HSE06 on r2SCAN geometries gives a Zn atom (bonded to 4 O at 1.92 to 2.12 Å) in amorphous mixed oxide of indium, gallium and zinc in the atomic proportions 1:3:6 (defect-free, quenched sample 3) (remark: such values missed their lab check; a learned potential made the glass) a C_Q(⁶⁷Zn) of 28.1 MHz. r2SCAN+rVV10//rev-vdW-DF2 gives the TaN(10-11) surface reaction Ta(NH2)I4* → Ta(NH)I4* + H* (ε phase, N-terminated slab) (remark: this method puts whole depositions too far uphill) a ΔrE for separately adsorbed species of -1.04 eV. r2SCAN-D4//PBE0-D3(BJ) gives the gas-phase reaction Ga(OiPr) → Ga + OiPr (remark: not checked against measurements) a bond dissociation enthalpy, ΔH_298 of 390.6 kJ/mol. r²SCAN predicts that SiC (polytype 3C, space group F-43m, dopant Te, C-site dopant occupancy 3.12%, concentration 1.5×10²¹ cm⁻³) (periodic array of neutral dopants, at the undoped r2SCAN lattice, no spin-orbit coupling) (remark: not checked against measurements) has a fraction of spectral weight remaining in the unfolded band at the Fermi surface (FS) of 56 %, a Te band character at EF of 5.5 % and a replaced-atom character of the undoped band at the Fermi surface of 0.9 %. r2SCAN+rVV10 predicts that a surface Ru atom (bonded to 9 Ru, and to Si of the adsorbate; 1.2 Å below the adsorbate-free surface's top heavy atom) beside reacted Si(nPr)Cl3 (split into C3H7ClSi (on O and Ru) and 2 × Cl (on Ru)) on Ru(0001)-(2×2) with 0.25 ML of O in hcp sites (coverage 0.99 per nm²) (remark: other products may be lower) has a smallest bond length d(Ru–Ru) of 2.55 angstrom, a largest bond length d(Ru–Ru) of 2.80 angstrom and a Ru–Si bond length to the adsorbate of 2.35 angstrom. rev-vdW-DF2//r2SCAN+rVV10 predicts that the removal of one surface atom as TiCl4(g) on initially clean rutile TiO2(110) with 7.8 O atoms per nm² each replaced by 2 Cl atoms (1.15 nm² cell) (remark: not checked against measurements; a rebuilt layer, which a real surface needn't reach; an upper bound; sensitive to the slab's thickness) has an E_removal (easiest site found, any ligands from the surface) of 0.10 eV. ωB97M-V//ωB97X-D3(BJ) predicts that gaseous CrOCl2 (name: dichlorooxochromium) (remark: spin-contaminated) has a positive-ion energy change on relaxing from the neutral's geometry of -0.27 eV. HSE06-D3//r2SCAN+rVV10 gives AlMe3 adsorbed on α-quartz SiO2(0001) with 9.7 F per nm² (coverage 0.70 per nm², reacted: split into AlC2H6F (with F from the surface, on F) and CH3 (on Si), 1 Al-C bond opened) (remark: not checked against measurements; counts from the monomer, though the vapour can be largely dimers; other products may be lower) a reactive adsorption energy from the gas (negative if exothermic) of -1.34 eV. RPBE on r2SCAN geometries gives cobalt incorporated on the aluminum sublattice in TiAlN2 (I41/amd) (an ordered alloy) (remark: not checked against measurements) a defect formation energy of dissolved Co, chemical potentials fixed by bulk Co and bulk Al of 2.18 eV. ωB97M-V//ωB97X-D3(BJ) gives gaseous Cu(NH2) (name: amidocopper) a positive-ion energy change on relaxing from the neutral's geometry of -0.48 eV and an anion relaxation energy (E_relaxed − E_neutral geometry) of -0.01 eV. HSE gives P21/c monoclinic HfO2 with 12.5% Gd and 6.25% Ti cation-site substitution and 3.12% compensating O-site vacancies (stress-free, one quasi-random Hf26Gd4Ti2O62 cell) a ⟨ε^S⟩, static relative permittivity of 18.8, a lowest principal static dielectric constant at constant strain of 15.2, an ε2^S (static, ε1^S ≤ ε2^S ≤ ε3^S, principal values) of 19.2 and a maximum principal value of the clamped static dielectric tensor (constant strain) of 21.9. PBE0-D3(BJ)//ωB97X-D3(BJ) gives e + CH2FCHF2 → F + CH2FCHF+ + 2e (dissociative ionization, gas phase) (parent molecule: 1,1,2-trifluoroethane) a 0 K thermochemical threshold energy of 13.42 eV.